DFT results

* Li5Mn in Cmmm, #65: PBEsol+SOC (remark: not the ground state) net magnetization 0.68 Bohr magnetons per atom
* ClEuF in P4/nmm, #129: hybrid DFT (HSE06) net magnetization 2.33 Bohr magnetons per atom
* LaOSe2Te in P4/nmm, #129: N12 D(E) averaged from about 0.2 eV below to about 0.2 eV above E_F 0.154 states/eV per atom
* Mg6SSe2Te3 in Pm, #6: HISS volume per atom 28.9 Å³/atom
* Ge4HfTa2V4Zr in I4mm, #107: SCAN+rVV10 formation energy -0.62 eV per atom
* HfZr2 in P6/mmm: r²SCAN+D3(BJ)-ATM formation energy -0.05 eV per atom
* Au2Cu3Sn in C2/m, #12, -2% (010) biaxial strain: DFT (r2SCAN) cell length a 8.725 Å, lattice parameter c 6.300 Å, ρ 12.52 g/cm^3, average nearest-neighbor distance ⟨d_NN⟩ 2.632 Å, shortest center-to-vertex distance in the Au coordination polyhedron 2.625 Å, distance from gold to the furthest atom in its first coordination sphere 3.137 Å
* F8Hg3Sr in Pm-3m, #221: DFT (r2SCAN) volume per atom 14.8 Å³/atom
* LaNbGe in P4/nmm: r²SCAN+SOC D(E) averaged from about 0.2 eV below to about 0.2 eV above E_F 0.731 states/eV per atom
* MgAl2GeN4 in I-42m: RPA@r²SCAN formation energy -1.13 eV per atom
* HfPd2Zr in Pmmm, #47, in the HfZrAu2 lattice: DFT (PBEsol) D(E) averaged from about 0.2 eV below to about 0.2 eV above E_F 1.007 states/eV per atom, Fermi velocity averaged over the Fermi surface 4.280 10⁵ m/s, direction-averaged ρλ 7.525 10⁻¹⁶ Ω m²
* Pd5Sn7 in I4mm, #107: SevenNet-l3i5 (machine-learned potential) (remark: without LO-TO splitting) highest phonon wavenumber at q = 0 (without LO–TO splitting) 180 cm^-1
* KRbTe in P4/nmm, #129: PET-OMat-S (machine-learned potential) formation energy -1.00 eV per atom
* Cu3IrY4 in Im-3m, #229: PET-OMAD-S (machine-learned potential) G_Hill 38.90 GPa, VRH-averaged elastic modulus E 101.7 GPa, maximum zone-centre phonon frequency ω_max of the modelled cell 182.4 cm^-1, enthalpy of mixing ΔH_mix from the Pm-3m end members YIr and YCu -33.20 meV/atom, Poisson's ratio (Hill) 0.307, longitudinal wave velocity of the polycrystalline aggregate 4.247 km/s
* O10Ta3V in P1, #1: hybrid DFT (HSE06) formation energy -2.74 eV per atom
* Al3GaRu4 in Im-3m, #229: DFT (PBEsol) formation energy -0.55 eV per atom